[r2SCAN + SOC] milotaite (PdSbSe), r2SCAN-relaxed structure: mean Fermi velocity = 4.38 ×10⁵ m/s
[LAK] La5Cu4P4O4Cl2 (space group I4/mmm), r2SCAN-relaxed structure: mean Fermi velocity = 4.60 ×10⁵ m/s